Compound, Space group, Case, Functional, Remark, Result
Mo(CO)₂* → Mo(CO)* + CO* on Si-terminated Mo₅Si₃(110), -, -, r2SCAN+rVV10//rev-vdW-DF2, "the same calculation in rev-vdW-DF2 missed its lab check; only an estimate, as no saddle converged", activation energy from the adsorbed reactant 0.66 eV
cubic indium(III) oxide, -, "C incorporated on the O sublattice neighboring Sn incorporated on the In sublattice (C_O–Sn_In), lowest-energy configuration for each charge state", DFT-HSE06, the supercell may bias an open shell's anisotropy; not checked against measurements, "lowest principal elastic dipole moment at charge 0 (positive sign: defect expands the lattice) 2.3 eV; intermediate eigenvalue of the elastic dipole tensor in charge state 0 (positive for lattice expansion) 2.8 eV; highest principal component of the elastic dipole tensor, P_max (charge state 0, positive for expansion of the host) 5.6 eV"
reaction RhCl(CO)2* → Rh(CO)2* + Cl* on Si-terminated MnP-type RhSi(011) (axes b < a < c) precovered with 7.6 Cl per nm², -, slab cell with a surface area of 1.58 nm², optB88-vdW//rev-vdW-DF2, "the same calculation in rev-vdW-DF2 missed its lab check on clean surfaces' barriers; the layer rearranges into a higher form than its reference, and a lower one may exist; an adsorbed state may be short-lived", activation energy from the adsorbed reactant 0.07 eV
tetragonal Ru₂Al₃, No. 139, "free-standing [110] NW (diameter 0.44 nm), 5 atoms per unit cell, composition Al₃Ru₂", DFT-r2SCAN, "this method missed its lab check on elements' work functions; magnetic here, unlike the bulk, perhaps spuriously", work function 4.32 eV
Hf–O bond cleavage of the Hf(OH)₃–OZr(OH)₃ cluster (a doped/mixed HfO₂ model) by HF plus H₃O⁺ in water, -, "with 3 extra waters treated explicitly, 1 mol L⁻¹ preassembled etchant, metal first coordinates the incoming group", ωB97M-V/SMD//B3LYP-D4, "this method missed its lab check; the metal has fewer neighbors than in many solids, so may react far more easily than its film; the metal may hold too few waters; ωB97M-V's barriers on metals are below measured ones; forms with a further bridge, which can be much lower, were left out", "ΔG‡(25 °C, largest rise from reactants or any earlier minimum) 55.7 kJ/mol; log10 of the Eyring rate constant per bond (s⁻¹) at 25 °C and 1 M preassociated etchant 3.0"
rock salt ZnO with Li on 8.33% of the cation sites and compensating vacancies on 4.17% of the O sites, -, "stress-free, one quasi-random Zn44Li4O46 cell", DFT (LDA), not checked against measurements, a 4.204 angstrom
"InMe3 adsorbed on bare tetragonal SrTiO3(001), SrO-ended", -, "adsorbed as the whole molecule, 0.83 per square nanometre", RPBE-D3//r2SCAN+rVV10, not checked against measurements; the real surface's reconstruction is left out, adsorption energy (negative if bound) -1.91 eV
"polar orthorhombic (Pca21) Hf0.5Zr0.5O2 with Al on 3.12% of the cation sites, Gd on 3.12% of the cation sites and compensating vacancies on 1.56% of the O sites", -, "stress-free, one quasi-random Hf15Zr15AlGdO63 cell, uniform polarization reversal with oxygen crossing the cation planes, through Pbcm", r2SCAN+rVV10, not checked against measurements, "polarisation switching barrier 132.4 meV per formula unit; reaction energy of polarization switching, E_final − E_initial, without dopant rearrangement 0.0 meV per formula unit; Ps along c (ΔP/2) 70.0 μC/cm²"
precursor complex in the gas-phase ligand metathesis of Ta(CH₃)₂Br₃ with Al(CH₃)₃ giving Ta(CH₃)₃Br₂ and Al(CH₃)₂Br, -, calculated as a singlet, ωB97M-V//ωB97X-D3(BJ), not checked against measurements, H − H(separated reactants) at 298 K -31.1 kJ/mol
proton-transfer transition state of the gas-phase ligand exchange HfCl₄ + (CH₃)₂NNH₂ → Hf(CH₃N(CH₃)NH)Cl₃ + HCl, -, singlet reaction channel, ωB97X-D3(BJ), -, absolute value of the imaginary frequency 75 cm⁻¹; Hirshfeld partial charge summed over the first reactant's atoms -0.16 e
wet-etch step in which HF in water breaks the Ge-Si bond of the SiGe cluster model Ge(OH)F₂-SiH₃, -, "3 extra explicit H2O, [etchant] = 1 M, associative pathway", ωB97M-V/SMD//B3LYP-D4, this method missed its lab check; ωB97M-V's barriers for Ge and SiGe are far above those from measured etch rates, gas-phase electronic contribution to ΔG‡ at 25 °C 155.1 kJ/mol; implicit-solvent correction to the activation free energy at 25 °C -12.3 kJ/mol; ΔZPVE term in ΔG‡ (25 °C) -1.7 kJ/mol; finite-temperature enthalpy correction to the Gibbs free energy barrier (without ZPVE) at 25 °C -0.1 kJ/mol; entropy term (-TΔS) of the free energy barrier at 25 °C 52.7 kJ/mol
"hydroxylated anatase TiO2(001), with 4.7 terminal OH per nm²", -, "surface Ti atom (bonded to 5 O, and to O of the adsorbate; 1.6 Å below the adsorbate-free surface's top heavy atom) beside intact adsorbed MeCHO, coverage 0.78 per nm²", PBEsol ΔSCF on r2SCAN+rVV10 geometries, "the real surface's full reconstruction is left out; at best metastable, as a reacted form is lower; less sure for a transition metal in a compound", ΔBE(Ti 2p3/2) vs. the substrate peak -0.03 eV
transition state of the gas-phase ligand exchange Rh(C2H4)2(acac) + AlCl3 → Rh(C2H4)2Cl + Al(acac)Cl2, -, "singlet path, step 1 of 2; acac: acetylacetonate", ωB97X-D3(BJ), -, absolute value of the imaginary frequency 148 cm⁻¹; carbon–aluminum interatomic distance for the additional bond joining the reactants 2.25 angstrom; bond order (Mayer) of the additional C···Al bonding interaction between the reactants 0.45; Hirshfeld partial charge summed over the first reactant's atoms 0.32 e
β-Si₃N₄(0001) functionalized with NH₂ at 6.0/nm² and NH at 6.0/nm², -, "band of the N-H stretch of weakly hydrogen-bonded NH bonded to two Si (one mode per cell) at the reacting site after the step N-H* + SiCl4 → N-SiCl3* + HCl, 1.5 nm² per periodic cell", rev-vdW-DF2, not checked against measurements; the product may have lower forms, IR intensity per cell with the field normal to the surface 12 km/mol
monoclinic IGZO, No. 10, "antisite Ga on the Zn sublattice neighboring Li incorporated on the Zn sublattice (Ga_Zn–Li_Zn), Ga and Zn ordered in rows, charge +1, spin 1/2, about C1 symmetry, nucleus: Ga with 5 O at 1.87 to 2.12 Å, 1.92 Å from the atom with the most spin", DD-PBE0 on HSE06 geometries, the isotropic part lacks core polarization, "A_iso(⁶⁹Ga) -80.8 MHz; b(⁶⁹Ga) (axial hf term, A∥ = a + 2b) -1.20 MHz"
antipolar Pbca-Hf₀.₇₅Zr₀.₂₅O₂ with 6.25% of the host cations replaced by germanium, -, "fully relaxed, single Hf₂₃Zr₇Ge₂O₆₄ SQS", DFT-PBEsol, not checked against measurements, ΔE vs. Pca2_1 5.2 meV per formula unit